Calculated properties

We ran r2SCAN meta-GGA on Pt3Au (space group P4/mmm, no. 123) and found that its density of states within about 0.2 eV of the Fermi level is 1.435 states/eV per atom, its mean Fermi velocity is 3.299 10⁵ m/s, its Drude plasma energy (mean over directions) is 6.681 eV, its Drude plasma energy (in the basal plane) is 6.932 eV, its Drude plasma energy (along c) is 6.148 eV and its resistivity times mean free path, ρλ (mean over directions) is 5.974 10⁻¹⁶ Ω m². When Ga2Si2O7 (space group C2/m, no. 12) is calculated with mBJ, the computed band gap is 6.07 eV. When K2NiF4-type dicalcium silicate (+2% biaxial strain in the (100) plane, other dimensions held) is calculated with r²SCAN+D4, the energy relative to the unstrained cell is 10.41 meV/atom and the mean in-plane stress, positive in tension is 7.508 GPa. We ran DFT (PBEsol) on CoNi3Te8 (space group R-3, no. 148) and found that its formation energy is -0.24 eV per atom. When BaMgZn (space group P4/nmm, no. 129) is calculated with r2SCAN meta-GGA, the resistivity at 300 K is 28.6 μΩ cm. We ran DFT (PBEsol) on CsC2O2 (space group C2/m, no. 12) and found that its lowest optical phonon at the zone centre (negative if imaginary) is 52.97 cm⁻¹. When MoRh (space group P2_1/m, no. 11) is calculated with r²SCAN+SOC, the volume is 14.5 Å³ per atom. When ScMnCuPt (space group F-43m, no. 216) is calculated with WC, the net magnetic moment is 1.04 μB per atom. When CuAuAl2S4 (space group I-4, no. 82) is calculated with M06-2X, the computed band gap is 5.35 eV. When ScAu2Ga4 (space group R-3m) is calculated with HSE12s, the volume is 18.1 Å³ per atom. When SrGa2Al4 (space group Cmmm, no. 65) is calculated with r²SCAN+SOC, the formation energy is -0.24 eV per atom. We ran PET-MAD-S 1.6 (machine-learned potential) on LuPdCuSn (space group F-43m, no. 216) and found that its lowest optical phonon at the zone centre (negative if imaginary) is 92.71 cm⁻¹. When SrMo2O4 (space group I4_1/amd, no. 141) is calculated with HSE06 hybrid DFT, the formation energy is -2.01 eV per atom. When Ca4Ir2InGaN2 (space group I4/mmm) is calculated with r²SCAN+SOC, the formation energy is -0.64 eV per atom. We ran HSE06 hybrid DFT on ZnIn2 (space group I4/mcm, no. 140) and found that its formation energy is 0.02 eV per atom. We ran vdW-DF3-opt1 on Y2GeSi2 (space group Immm) and found that its computed band gap is 0.00 eV. When GaSeBr (space group P2_1/m, no. 11) (on the lattice of GaSeCl) is calculated with r²SCAN+D3(BJ) (remark: without LO-TO splitting), the highest zone-center phonon frequency is 338 cm⁻¹. When CsKH2Cl4 (space group I422, no. 97) is calculated with r²SCAN+SOC, the formation energy is -1.44 eV per atom. When Mg3CdTe4 (space group P-43m, no. 215) is calculated with BLYP (remark: without LO-TO splitting), the highest zone-center phonon frequency is 249 cm⁻¹. We ran MACE-MPA-0 (machine-learned potential) on YNb2Al4 (space group I4/mmm, no. 139) and found that its lowest optical phonon at the zone centre (negative if imaginary) is 95.95 cm⁻¹. We ran r2SCAN meta-GGA on FeGe2 (space group I4/mcm) and found that its volume is 14.4 Å³ per atom. When ZrTi2Se6 (space group R-3, no. 148) is calculated with r²SCAN+D3(BJ), the density is 5.283 g/cm³, the mean distance to the nearest neighbour is 2.573 Å, the lattice constant a is 6.283 Å, the lattice constant c is 18.23 Å and the mean distance from the Zr site to its 6 nearest neighbours is 2.663 Å. When TaNb3 (space group P4/nmm, no. 129) is calculated with vdW-DF3-opt1, the volume is 17.6 Å³ per atom. When Sc2AuIn (space group P4/mmm, no. 123) (at 0.5 GPa) is calculated with DFT (PBEsol) (remark: doubtful), the mean Fermi velocity is 3.186 10⁵ m/s.